Computed values

Formula & Case & Theory & Remark & Result \\
\hline
SiMeCl3 adsorbed on bare Si(100), with buckled dimers (p(2×2)) & undissociated, 0.85 molecules/nm² & ωB97M-V//r2SCAN+rVV10 & the same calculation in r2SCAN+rVV10 missed its lab check; at best metastable, as a reacted form is lower in r2SCAN+rVV10 & ΔE_ads (negative means binding) -0.63 eV \\
CO on O-precovered Ru(101̄5) (8.9 O/nm²) & 1.35 nm² surface supercell & optB88-vdW//rev-vdW-DF2 & the same calculation in rev-vdW-DF2 missed its lab check on clean surfaces; the search may have missed a lower arrangement of the layer & binding energy to the surface (negative if bound) -1.46 eV; shift in adsorption energy vs. the clean surface (positive if weaker) 0.57 eV \\
H₂S adsorbed on an α-cristobalite SiO₂(101) slab carrying 4.9 F per nm² & undissociated, 0.61 molecules/nm² & HSE06-D3//r2SCAN+rVV10 & not checked against measurements & ΔE_ads (negative means binding) -0.27 eV \\
N₂ adsorbate on Rh(211) & - & optB88-vdW//rev-vdW-DF2 & the same calculation in rev-vdW-DF2 missed its lab check & binding energy to the surface (negative if bound) -0.82 eV; E_form using NH₃ gas and H₂ gas as references 0.73 eV \\
Mo(CO)₆ adsorbed on the (0001) face of β-Si₃N₄ carrying 6.0 × 10¹⁴ cm⁻² NH₂ and 6.0 × 10¹⁴ cm⁻² NH & undissociated, 0.67 molecules/nm² & RPA+rSE@PBEsol//r2SCAN+rVV10 & not checked against measurements & ΔE_ads (negative means binding) -0.42 eV \\
adsorbed MoOCl₄ on a fluorinated monoclinic HfO₂ (1̄11) surface carrying 18.3 F atoms per nm² & undissociated, 0.76 molecules/nm² & r2SCAN+rVV10 & not checked against measurements; the surface is metastable, as it has a lower form & ΔE_ads (negative means binding) -0.77 eV \\
Mo(N(CH3)2)4 adsorbed on Mo(110) precovered with 11.4 Si per nm² & 1.75 nm² surface supercell & RPBE//rev-vdW-DF2 & the same calculation in rev-vdW-DF2 missed its lab check on clean surfaces; includes a transfer of charge that depends on the cell, and is probably overstated & binding energy to the surface (negative if bound) -0.27 eV \\
C₂H₄ adsorbed on the Si-terminated CoSi₂(111) surface & - & RPBE//rev-vdW-DF2 & the same calculation in rev-vdW-DF2 missed its lab check & binding energy to the surface (negative if bound) -0.10 eV; E_form using CH₄ gas and H₂ gas as references 2.32 eV \\
Al(CH₃CH(CH₂)CH₃)F₂ on the Al-terminated Al₃Ta(110) surface & - & rev-vdW-DF2 & this method missed its lab check & binding energy to the surface (negative if bound) -2.26 eV; energy of formation from Al(s), CH₄(g), HF(g) and H₂(g) -2.38 eV \\
HfCp2Me2 adsorbed on hydroxylated α-Al2O3(0001), with 15.3 bridging OH per nm² & undissociated, 0.73 molecules/nm² & ωB97M-V//r2SCAN+rVV10 & not checked against measurements & ΔE_ads (negative means binding) -1.00 eV \\
CH₃C(O)CHCCH₂ adsorbate on a Sc/Si-terminated ScSi(010) slab (bulk axes c < a < b) & - & r2SCAN+rVV10//rev-vdW-DF2 & the same calculation in rev-vdW-DF2 missed its lab check; the program warned about an electronic state & binding energy to the surface (negative if bound) -3.95 eV; formation energy referenced to gas-phase CH₄, H₂O and H₂ 4.17 eV \\
SiHMe3 adsorbed on bare RuAl(110) & undissociated, 1.00 molecules/nm² & vdW-DF2 & the same calculation in r2SCAN+rVV10 missed its lab check; at best metastable, as a reacted form is lower in r2SCAN+rVV10 & ΔE_ads (negative means binding) -0.43 eV \\